compound	space group	system	functional	remark	result	expt.
gas-phase reaction Al(iPr-amd)Cl2 → Al(CH3)Cl2 + CH3CH(CH3)NCNCH(CH3)CH3	-	iPr-amd: N,N'-diisopropylacetamidinate	transition-state theory on PBE0-D3(BJ) with Lindemann falloff	the same calculation in ωB97M-V missed its lab check on main-group rates; the saddle lies below the separated products; a bond opens before this saddle, over an unknown barrier	log10 of an upper bound on the rate constant in s⁻¹ (300 °C, in 100 Pa of N2) -9.2	-
the gas-phase ion-pair formation e⁻ + CF3Br → CF2Br⁺ + F⁻ + e⁻	-	-	ωB97M-V//ωB97X-D3(BJ)	not checked against measurements	thermochemical threshold energy at 0 K 10.17 eV	-
BaNb4O6 (barium niobium oxide)	P4/mmm	r2SCAN lattice parameters and atomic positions	LAK + Boltzmann transport with a constant mean free path	not checked against measurements	transverse orbital magnetoresistance Δρ/ρ (averaged over three axes, with field times mean free path at 100 T nm) 1.1 %; transverse orbital magnetoresistance Δρ/ρ (averaged over three axes, with field times mean free path at 1000 T nm) 27 %; longitudinal orbital magnetoresistance Δρ/ρ (averaged over three axes, with field times mean free path at 100 T nm) 0.61 %; longitudinal orbital magnetoresistance Δρ/ρ (averaged over three axes, with field times mean free path at 1000 T nm) 7.4 %	-
α-Al2O3	R-3c	vacancy of Al, charge -1, spin 1, about C1 symmetry, nucleus: Al with 6 O at 1.76 to 2.08 Å, 1.94 Å from the atom with the most spin, mean of 2 alike	r²SCAN on HSE06 geometries	-	quadrupole coupling eQVzz/h of ²⁷Al -5.28 MHz; net spin on the atom (in its Voronoi cell) -0.006 electrons	-
rhombohedral barium titanate	R3m	In substituting for Ba (In_Ba)	r2SCAN	-	distance from the In atom to its nearest neighbour, O (charge +1) 2.16 Å; displacement of the In atom from the lattice site (charge +1) 0.73 Å; distance from the In atom to its nearest neighbour, O (charge 0) 2.28 Å; displacement of the In atom from the lattice site (charge 0) 0.51 Å	-
Rh	Fm-3m	-	PBEsol	-	cohesive energy 6.67 eV/atom	cohesive energy 5.77 eV per atom (heat of sublimation)
amorphous 2:1:1 indium-gallium-zinc oxide	-	O atom (bonded to 3 In and 1 Ga; to 2 In and 1 Ga without the defect; 2.76 Å from the defect) at interstitial H (charge -1; as H on metal; nearest metals In at 1.9 Å, In at 2.0 Å, Ga at 3.2 Å, Ga at 3.3 Å and In at 3.3 Å)	r2SCAN	such values missed their lab check; a learned potential made the glass; usually not the lowest form at this charge	quadrupole coupling C_Q of ¹⁷O 3.08 MHz; field-gradient asymmetry η 0.80	-
HCl-induced cleavage of the Si–H bond in a Si(OSiH3)3-H cluster representing native silicon oxide in water	-	extra explicit H2O: 3, etchant: 1 mol/L, preassociated, pathway: direct, no adduct	r²SCAN-D4/SMD//B3LYP-D4	this method missed its lab check	Gibbs energy barrier at 25 °C (largest rise from the reactants or any minimum reached first) 122.7 kJ/mol; log10 of the Eyring rate per bond in s⁻¹ (25 °C, 1 mol/L of preassociated etchant) -8.7	-
the aqueous reaction HF + SiH3(OH) → SiH3F + H2O	-	undissociated molecules at 1 mol/L in pure water, no explicit solvent	PBE0-D3(BJ)/SMD//B3LYP-D4	checked against only a few measurements; the continuum hydrates HF too weakly	Gibbs energy of reaction at 25 °C -30.3 kJ/mol	-
hafnium disilicide	Cmcm	Hf-on-Si antisite (Hf_Si), 4c Si position, closest atom Si at 2.58 Å	LAK + defect scattering theory	not checked against measurements	residual resistivity in the dilute limit (averaged over directions) 89.0 μΩ cm per at.%	-
methylated amorphous SiO2 (a model of SiOCH), with 2.8 Si-CH3 and 1.4 OH per nm², carrying the product of Ru(chd)(CO)3 → Ru(chd)(CO)2* + CO	-	reaction Ru(chd)(CO)2* + H2 → RuH(CO)2(chd·H)* (and then RuC8H10O2 leaves to the gas), simulation cell cross-section 1.45 nm²	r²SCAN+rVV10	one patch of a glass that a learned potential made; the slab may have a lower form	length of the new H-C bond in the product 1.17 Å; length of the new Ru-H bond in the product 1.62 Å	-
Hf-substituted R3m InGaZnO4 (Ga-site fraction 6.25%, dopant density 7.7×10²⁰ cm⁻³)	-	Ga and Zn ordered into separate layers, periodic impurities in the neutral charge state, lattice vectors from r2SCAN before doping, SOC off	LAK on r²SCAN geometries	the same calculation in HSE06 missed its lab check	calculated change in the band gap on doping (between the host-like band edges) 0.054 eV	-
clean Si0.75Ge0.25(001)-(2×1) strained to Si (−1.0%)	-	reaction SiH2Cl2(g) → SiHCl2* + H* (dissociative adsorption) at the two atoms of one dimer (bare Ge and bare Ge), periodic surface cell, 2.36 nm²	transition-state theory on r²SCAN+rVV10	this method missed its lab check on barriers; one random arrangement of the alloy	log10 of the rate of crossing the barrier in s⁻¹ (from the gas at 1 Torr, per free site, 400 °C) 0.1; log10 of the rate of crossing the barrier in s⁻¹ (from the gas at 1 Torr, per free site, 600 °C) 0.5; log10 of the rate of crossing the barrier in s⁻¹ (from the gas at 1 Torr, per free site, 800 °C) 0.8; log10 of the rate of crossing the barrier in s⁻¹ (from the gas at 1 Torr, per free site, 1000 °C) 1.0; log10 of the rate constant of crossing the barrier in s⁻¹ (from the adsorbed state, 400 °C) 7.8; log10 of the rate constant of crossing the barrier in s⁻¹ (from the adsorbed state, 600 °C) 8.8	-
adsorbed Al(N(CH3)2) fragment on the mixed Al–Rh-terminated (110) facet of RhAl	-	-	r²SCAN+rVV10//rev-vdW-DF2	the same calculation in rev-vdW-DF2 missed its lab check	formation energy (against Al(s), CH4(g), NH3(g) and H2(g)) 0.07 eV	-
Ir(EtCp)(chd) adsorbed on Ir(211)	-	chd: 1,3-cyclohexadiene	RPBE//rev-vdW-DF2	the same calculation in rev-vdW-DF2 missed its lab check on binding energies	harmonic free energy of adsorption at 10 Pa (200 °C) -0.46 eV; harmonic free energy of adsorption at 10 Pa (300 °C) -0.14 eV; harmonic free energy of adsorption at 10 Pa (400 °C) 0.17 eV	-
formation of the InH2(AsH3)⁺/H⁻ ion pair in electron collisions with free InH3(AsH3) molecules	-	-	CCSD(T)//ωB97X-D3(BJ)	not checked against measurements	thermochemical threshold energy at 0 K 8.26 eV	-
silicon	-	C in an interstitial position (C_i), defect conc. 1E20/cm³, charge 0	HSE06 (partly with r²SCAN force constants) + T-matrix and Boltzmann transport	the same calculation in r2SCAN missed its lab check; rough, as its electronic state depends on the k-points; rough, as an atom is too loosely held to be harmonic	lattice thermal conductivity at 300 K (free paths limited by boundaries to 20 nm) 13.1 W/(m K); lattice thermal conductivity at 300 K (free paths limited by boundaries to 100 nm) 24.0 W/(m K); lattice thermal conductivity at 300 K (free paths limited by boundaries to 1000 nm) 35.4 W/(m K)	-
amorphous 3:1:1 indium-gallium-zinc oxide	-	O atom (bonded to 2 In and 1 Zn; 3.42 Å from the defect) at interstitial H (charge -1; as H on metal; nearest metals In at 1.9 Å, In at 2.1 Å, In at 2.9 Å, In at 3.2 Å and In at 3.7 Å)	HSE06 on r²SCAN geometries	such values missed their lab check; a learned potential made the glass; usually not the lowest form at this charge; includes a lasting rearrangement of the glass	quadrupole coupling C_Q of ¹⁷O -5.12 MHz	-
ScAl7N8 (scandium aluminum nitride)	Cm	Ti substituting for Sc (Ti_Sc), chemically ordered alloy, elemental reservoirs (Δμi = 0 for all species)	r²SCAN with HSE06 band edges	not checked against measurements	formation energy with Fermi level in mid gap -0.17 eV; most stable charge with Fermi level in mid gap 1 e	-
Al3Zr	Pm-3m	Al vacancy	RPBE + transition-state theory with r²SCAN vibrations	the same calculation in r2SCAN missed its lab check on diffusion in compounds	log10 of the defect's own diffusion coefficient in cm²/s at 300 °C -9.7	-
Y-Ir-Sn compound YIrSn	Pnma	r²SCAN meta-GGA geometry, axes labelled c, a, b from longest to shortest	r²SCAN+SOC + Boltzmann transport with a constant mean free path	the same calculation in r2SCAN missed its lab check; a component's sign depends on the scattering that is assumed; so anisotropic that a polycrystal's value can lie far from the mean	ordinary weak-field Hall coefficient at 295 K (negative if electron-like) (field along a) 4.19 ×10⁻¹⁰ m³/C; ordinary weak-field Hall coefficient at 295 K (negative if electron-like) (field along b) -0.920 ×10⁻¹⁰ m³/C; ordinary weak-field Hall coefficient at 295 K (negative if electron-like) (field along c) 0.633 ×10⁻¹⁰ m³/C; ordinary weak-field Hall coefficient at 295 K (negative if electron-like) (averaged over directions) 1.30 ×10⁻¹⁰ m³/C	-
Al0.75Sc0.25N:Ge with compensating cation vacancies, layered hexagonal with the layers fixed flat, cation-site fractions 18.8% Ge and 6.25% vacant	-	no applied stress, one SQS realization with cell contents Al24Sc12Ge9N48	r²SCAN+rVV10	not checked against measurements	lattice constant a 3.401 Å; lattice constant c 4.322 Å	-
amorphous phase of SrTiO3	-	reaction Ti-O + H2O → Ti-OH + H-O of one molecule with one Ti-O bond, attack on Ti in one TiO4 unit, breaking a representative 1.78 Å bond to O with 1 Ti and 3 Sr neighbors at 99°, 108° and 133° to that bond	r²SCAN+rVV10	barely checked against measurements; a learned potential made the glass; other bonds change too; probably about 0.2 eV too low, to judge by coupled cluster on molecules; the search is unsure in glasses with a metal; the attacked bond doesn't fully break	transition-state energy (relative to the free gas and the empty glass) 0.49 eV	-
SiBr2⁺ formation from gas-phase SiFBr2 (e⁻ + SiFBr2 → SiBr2⁺ + F + 2e⁻)	-	-	ωB97M-V//ωB97X-D3(BJ)	not checked against measurements	thermochemical threshold energy at 0 K 13.78 eV	-